Simulation summary

Formula & System & Theory & Remark & Result \\
\hline
amorphous InGaZnO4 of low density (5.53 g/cm³) & In atom (bonded to 5 O at 2.08 to 2.14 Å), defect-free, quenched sample 2 & r2SCAN with semicore states & such values missed their lab check, which had only other elements; a learned potential made the glass & indium-115 quadrupolar coupling C_Q -221 MHz \\
amorphous indium gallium oxide with an atomic In:Ga ratio of 3:1 & In atom (bonded to 6 O; 3.06 Å from the defect) at interstitial H (charge -1; as H on metal; nearest metals In at 1.8 Å, In at 2.1 Å, In at 3.1 Å, In at 3.5 Å and In at 3.7 Å) & LAK on r2SCAN geometries & such values missed their lab check, which had only other elements; a learned potential made the glass; usually not the lowest form at this charge & indium-115 quadrupolar coupling C_Q 156 MHz \\
amorphous indium gallium zinc oxide with an atomic ratio of In:Ga:Zn = 5:1:3 & In atom (with a share of the trapped electrons; neighbours O at 2.12, 2.27, 2.29, 2.34 and 2.36 Å; nearest metal Zn at 2.84 Å; 2.01 Å from the defect) at an O vacancy (charge 0; the missing O was bonded to 3 In; nearest metals In at 2.0 Å, Zn at 2.2 Å, In at 2.4 Å, In at 2.5 Å and In at 2.9 Å) & r2SCAN meta-GGA & such values missed their lab check, which had only other elements; a learned potential made the glass; the structure isn't a minimum in HSE06; it may ionize in a larger cell & indium-115 quadrupolar coupling C_Q -174 MHz; asymmetry parameter η of the electric field gradient tensor 0.76 \\
amorphous indium gallium zinc oxide with an atomic ratio of In:Ga:Zn = 4:1:1 & In atom (bonded to 6 O at 2.12 to 2.32 Å), quenched sample no. 4, free of defects & LAK on r2SCAN geometries & such values missed their lab check, which had only other elements; a learned potential made the glass & indium-115 quadrupolar coupling C_Q 225 MHz \\
amorphous-phase In2O3 & In atom (bonded to 6 O; 3.40 Å from the defect) at an O vacancy holding two H (charge +2; as one H on metal and a hydroxyl; the missing O was bonded to 4 In; nearest metals In at 2.0 Å, In at 2.3 Å, In at 2.4 Å, In at 3.0 Å and In at 3.7 Å) & HSE06 on r2SCAN geometries & such values missed their lab check, which had only other elements; a learned potential made the glass & indium-115 quadrupolar coupling C_Q -285 MHz \\
amorphous indium gallium zinc oxide with an atomic ratio of In:Ga:Zn = 2:1:2 & In atom (bonded to 4 O; to 5 O without the defect; 2.55 Å from the defect) at an O vacancy holding two H (charge 0; as two H on metals; the missing O was bonded to 3 In and 1 Ga; nearest metals Ga at 1.9 Å, In at 2.3 Å, In at 2.6 Å, In at 2.6 Å and Ga at 3.3 Å) & HSE06 on r2SCAN geometries & such values missed their lab check, which had only other elements; a learned potential made the glass & indium-115 quadrupolar coupling C_Q -287 MHz \\
amorphous indium gallium zinc oxide with an atomic ratio of In:Ga:Zn = 3:1:2 & In atom (with a share of the trapped electrons; neighbours O at 2.08, 2.12, 2.19, 2.20 and 2.34 Å; nearest metal Ga at 3.07 Å; 2.19 Å from the defect) at an O vacancy holding one H (charge -1; as H on metal; the missing O was bonded to 3 In; nearest metals In at 1.5 Å, In at 2.2 Å, Ga at 2.5 Å, In at 2.7 Å and In at 3.5 Å) & HSE06 on r2SCAN geometries & such values missed their lab check, which had only other elements; a learned potential made the glass; it may ionize in a larger cell; metals trap two of the electrons, and in HSE06 such forms are almost never as stable as charge +1; includes a lasting rearrangement of the glass & indium-115 quadrupolar coupling C_Q -301 MHz; asymmetry parameter η of the electric field gradient tensor 0.40 \\
amorphous indium gallium oxide with an atomic In:Ga ratio of 1:1 & In atom (bonded to 6 O; 2.71 Å from the defect) at interstitial H (charge -1; as a hydroxyl; nearest metals In at 2.6 Å, In at 2.7 Å, Ga at 2.8 Å, In at 2.8 Å and In at 3.0 Å) & r2SCAN meta-GGA & such values missed their lab check, which had only other elements; a learned potential made the glass; the structure isn't a minimum in HSE06; metals trap two of the electrons, and in HSE06 such forms are almost never as stable as charge +1; includes a lasting rearrangement of the glass; the sign means little, as η is near 1 & indium-115 quadrupolar coupling C_Q 225 MHz; asymmetry parameter η of the electric field gradient tensor 0.93 \\
amorphous indium gallium zinc oxide with an atomic ratio of In:Ga:Zn = 3:1:1 & In atom (bonded to 5 O; 3.88 Å from the defect) at an O vacancy (charge +2; the missing O was bonded to 2 In, 1 Ga and 1 Zn; nearest metals Zn at 2.1 Å, In at 2.5 Å, In at 2.5 Å, Ga at 2.7 Å and In at 3.5 Å) & r2SCAN meta-GGA & such values missed their lab check, which had only other elements; a learned potential made the glass; includes a lasting rearrangement of the glass & indium-115 quadrupolar coupling C_Q 259 MHz; asymmetry parameter η of the electric field gradient tensor 0.66 \\
amorphous indium zinc oxide with an atomic In:Zn ratio of 1:1 & In atom (bonded to 5 O and 1 H; to 6 O without the defect; 2.27 Å from the defect) at an O vacancy holding two H (charge 0; as two H on metals; the missing O was bonded to 4 In; nearest metals In at 2.1 Å, In at 2.1 Å, In at 2.3 Å, In at 2.5 Å and In at 3.5 Å) & LAK on r2SCAN geometries & such values missed their lab check, which had only other elements; a learned potential made the glass; includes a lasting rearrangement of the glass & indium-115 quadrupolar coupling C_Q 197 MHz \\
amorphous indium gallium zinc oxide with an atomic ratio of In:Ga:Zn = 10:1:1 & In atom (bonded to 5 O at 2.04 to 2.17 Å), quenched sample no. 2, free of defects & HSE06 on r2SCAN geometries & such values missed their lab check, which had only other elements; a learned potential made the glass & indium-115 quadrupolar coupling C_Q 167 MHz \\
amorphous indium zinc oxide with an atomic In:Zn ratio of 1:5 & In atom (bonded to 5 O; to 6 O without the defect; 2.17 Å from the defect) at an O vacancy (charge 0; the missing O was bonded to 1 In and 3 Zn; nearest metals Zn at 1.7 Å, Zn at 1.8 Å, Zn at 2.1 Å, In at 2.2 Å and Zn at 2.9 Å) & r2SCAN meta-GGA & such values missed their lab check, which had only other elements; a learned potential made the glass; it may ionize in a larger cell; the sign means little, as η is near 1 & indium-115 quadrupolar coupling C_Q -135 MHz; asymmetry parameter η of the electric field gradient tensor 0.93 \\
amorphous indium gallium zinc oxide with an atomic ratio of In:Ga:Zn = 4:2:3 & In atom (bonded to 6 O at 2.08 to 2.39 Å), quenched sample no. 3, free of defects & HSE06 on r2SCAN geometries & such values missed their lab check, which had only other elements; a learned potential made the glass & indium-115 quadrupolar coupling C_Q -329 MHz \\